Simulation summary

## PdH (space group Fm3̄m, No. 225)
linear response in PBEsol results
electron-phonon coupling constant λ: 1.76